{"formula": "Ca₂FeO₃", "sg": "Immm, no. 71", "case": "on the lattice of Sr2FeO3", "xc": "DFT (PBEsol)", "softest optical mode frequency at q = 0 (negative if unstable) [cm⁻¹]": 73.33}
{"formula": "YVS₄", "sg": "P1̄, no. 2", "xc": "rVV10", "softest optical mode frequency at q = 0 (negative if unstable) [cm⁻¹]": 76.00}
{"formula": "Ba2HgIn", "sg": "Fm-3m", "xc": "hybrid DFT (HSE06)", "softest optical mode frequency at q = 0 (negative if unstable) [cm⁻¹]": 40.53}
{"formula": "Y₆Co₄NiPd", "sg": "I4/mmm, no. 139", "case": "-1.2% uniaxial strain along [100]", "xc": "DFT (r2SCAN)", "softest optical mode frequency at q = 0 (negative if unstable) [cm⁻¹]": 69.77}